Calculated properties

the Zr-Co-Sn-Bi compound Zr3Co3SnBi2 [I-4m2, #119] was studied in r²SCAN, where its maximum magnetic moment on an individual atom equals 0.72 Bohr magnetons, its saturation magnetization equals 0.00 T, its magnitude of the spin polarization at the Fermi level equals 0.0 % and its energetic preference for ferromagnetism over the lowest-lying alternative ordering equals -11 meV per magnetic atom.
Within GGA-PBE, the Gd-Sc-Ir-Pd compound Gd3Sc3IrPd2 [P-62m, #189] is found to have a maximum magnetic moment on an individual atom of 7.08 Bohr magnetons, a saturation magnetization of 1.29 T, a magnitude of the spin polarization at the Fermi level of 8 % and an energetic preference for ferromagnetism over the lowest-lying alternative ordering of 12 meV per magnetic atom.
the zirconium titanium germanide ZrTiGe [I4/mmm, #139] was studied in r²SCAN+rVV10, where its maximum magnetic moment on an individual atom equals 0.75 Bohr magnetons, its saturation magnetization equals 0.00 T, its magnitude of the spin polarization at the Fermi level equals 0.0 % and its energetic preference for ferromagnetism over the lowest-lying alternative ordering equals -10 meV per magnetic atom.
the lithium vanadium selenide LiVSe2 [P6_3/mmc, #194] was studied in r²SCAN+rVV10 (remark: the magnetic order is undecided), where its maximum magnetic moment on an individual atom equals 1.57 Bohr magnetons and its saturation magnetization equals 0.00 T.
the zirconium gallium silicide Zr5Ga2Si [I4/mcm, #140] was studied in r²SCAN, where its maximum magnetic moment on an individual atom equals 0.22 Bohr magnetons, its saturation magnetization equals 0.12 T, its magnitude of the spin polarization at the Fermi level equals 41 % and its energetic preference for ferromagnetism over the lowest-lying alternative ordering equals 5 meV per magnetic atom.
the dysprosium iron nickel silicide DyFeNiSi2 [I-4m2, #119] was studied in r²SCAN (remark: 4f moments left out), where its maximum magnetic moment on an individual atom equals 1.89 Bohr magnetons, its saturation magnetization equals 0.00 T, its magnitude of the spin polarization at the Fermi level equals 0.0 % and its energetic preference for ferromagnetism over the lowest-lying alternative ordering equals -65 meV per magnetic atom.
Within r²SCAN, the iron cobalt nickel phosphide FeCoNi2P2 [P2_1/m, #11] is found to have a maximum magnetic moment on an individual atom of 1.57 Bohr magnetons, a saturation magnetization of 0.22 T, a magnitude of the spin polarization at the Fermi level of 65 % and an energetic preference for ferromagnetism over the lowest-lying alternative ordering of 8 meV per magnetic atom.
the Co-Ni-Zn compound Co2Ni4Zn3 [P2/m, #10] was studied in r²SCAN, where its maximum magnetic moment on an individual atom equals 2.10 Bohr magnetons, its saturation magnetization equals 0.00 T, its magnitude of the spin polarization at the Fermi level equals 0.0 % and its energetic preference for ferromagnetism over the lowest-lying alternative ordering equals -11 meV per magnetic atom.
Within r²SCAN, the Nb-Co-Ni compound NbCo2Ni [Ama2, #40] is found to have a maximum magnetic moment on an individual atom of 1.33 Bohr magnetons, a saturation magnetization of 0.00 T, a magnitude of the spin polarization at the Fermi level of 0.0 % and an energetic preference for ferromagnetism over the lowest-lying alternative ordering of -12 meV per magnetic atom.
Ti2Nb3Si3 [P63/mcm] was studied in r²SCAN (remark: the magnetic order is undecided), where its maximum magnetic moment on an individual atom equals 0.15 Bohr magnetons, its saturation magnetization equals 0.08 T, its magnitude of the spin polarization at the Fermi level equals 1 % and its energetic preference for ferromagnetism over the lowest-lying alternative ordering equals 2 meV per magnetic atom.
Within r²SCAN, the barium europium oxide BaEuO2 [R-3m, #166] (remark: the magnetic order is undecided) is found to have a maximum magnetic moment on an individual atom of 6.56 Bohr magnetons, a saturation magnetization of 0.00 T, a magnitude of the spin polarization at the Fermi level of 0.0 % and an energetic preference for ferromagnetism over the lowest-lying alternative ordering of -1 meV per magnetic atom.
the copper chromium oxide CuCr2O7 [C2/c, #15] was studied in r²SCAN+U (remark: the magnetic order is undecided), where its maximum magnetic moment on an individual atom equals 0.66 Bohr magnetons, its saturation magnetization equals 0.00 T and its energetic preference for ferromagnetism over the lowest-lying alternative ordering equals 0.0 meV per magnetic atom.
the titanium aluminum germanide Ti10Al3Ge3 [P-62m, #189] was studied in r²SCAN, where its maximum magnetic moment on an individual atom equals 0.39 Bohr magnetons, its saturation magnetization equals 0.00 T, its magnitude of the spin polarization at the Fermi level equals 0.0 % and its energetic preference for ferromagnetism over the lowest-lying alternative ordering equals -10 meV per magnetic atom.
Within r²SCAN, the Sm-Mg-Co compound Sm4Mg3Co2 [P2/m, #10] (remark: 4f moments left out; the magnetic order is undecided) is found to have a maximum magnetic moment on an individual atom of 1.29 Bohr magnetons, a saturation magnetization of 0.00 T, a magnitude of the spin polarization at the Fermi level of 0.0 % and an energetic preference for ferromagnetism over the lowest-lying alternative ordering of -3 meV per magnetic atom.
B2CCo2Y [I4/mmm, #139] was studied in r²SCAN, where its maximum magnetic moment on an individual atom equals 1.02 Bohr magnetons, its saturation magnetization equals 0.00 T, its magnitude of the spin polarization at the Fermi level equals 0.0 % and its energetic preference for ferromagnetism over the lowest-lying alternative ordering equals -37 meV per magnetic atom.
Within r²SCAN, Fe6P2Si [P-62m, #189] is found to have a maximum magnetic moment on an individual atom of 2.58 Bohr magnetons, a saturation magnetization of 1.40 T, a magnitude of the spin polarization at the Fermi level of 16 % and an energetic preference for ferromagnetism over the lowest-lying alternative ordering of 12 meV per magnetic atom.
Within r²SCAN+rVV10, GeMo12Se36W6 [P-3m1, #164] (remark: the magnetic order is undecided) is found to have a maximum magnetic moment on an individual atom of 0.24 Bohr magnetons, a saturation magnetization of 0.02 T and a magnitude of the spin polarization at the Fermi level of 50 %.
the Hf-Co-Sn compound HfCoSn [F-43m, #216] was studied in r²SCAN, where its maximum magnetic moment on an individual atom equals 1.01 Bohr magnetons, its saturation magnetization equals 0.00 T, its magnitude of the spin polarization at the Fermi level equals 0.0 % and its energetic preference for ferromagnetism over the lowest-lying alternative ordering equals -16 meV per magnetic atom.
the Gd-Y-Zn compound GdY2Zn3 [P4/mmm, #123] was studied in r²SCAN, where its maximum magnetic moment on an individual atom equals 7.30 Bohr magnetons, its saturation magnetization equals 0.68 T, its magnitude of the spin polarization at the Fermi level equals 1 % and its energetic preference for ferromagnetism over the lowest-lying alternative ordering equals 11 meV per magnetic atom.
the Np-Pt compound NpPt [Cmcm, #63] was studied in r²SCAN, where its maximum magnetic moment on an individual atom equals 3.62 Bohr magnetons, its saturation magnetization equals 0.00 T, its magnitude of the spin polarization at the Fermi level equals 0.0 % and its energetic preference for ferromagnetism over the lowest-lying alternative ordering equals -14 meV per magnetic atom.
the Er-Co-Tl compound Er2Co2Tl [Cmmm, #65] was studied in r²SCAN (remark: 4f moments left out), where its maximum magnetic moment on an individual atom equals 1.51 Bohr magnetons, its saturation magnetization equals 0.00 T, its magnitude of the spin polarization at the Fermi level equals 0.0 % and its energetic preference for ferromagnetism over the lowest-lying alternative ordering equals -33 meV per magnetic atom.
Within r²SCAN, Fe2PSi [P2_1, #4] is found to have a maximum magnetic moment on an individual atom of 0.66 Bohr magnetons, a saturation magnetization of 0.27 T, a magnitude of the spin polarization at the Fermi level of 1 % and an energetic preference for ferromagnetism over the lowest-lying alternative ordering of 21 meV per magnetic atom.
the gadolinium ruthenium silicide GdRu3Si2 [P6/mmm, #191] was studied in r²SCAN, where its maximum magnetic moment on an individual atom equals 7.15 Bohr magnetons, its saturation magnetization equals 0.72 T, its magnitude of the spin polarization at the Fermi level equals 27 % and its energetic preference for ferromagnetism over the lowest-lying alternative ordering equals 62 meV per magnetic atom.
Within r²SCAN, the Gd-Y-Pt-In compound Gd3Y2Pt2In [I-42m, #121] (remark: the magnetic order is undecided) is found to have a maximum magnetic moment on an individual atom of 7.22 Bohr magnetons, a saturation magnetization of 0.45 T, a magnitude of the spin polarization at the Fermi level of 8 % and an energetic preference for ferromagnetism over the lowest-lying alternative ordering of 0.0 meV per magnetic atom.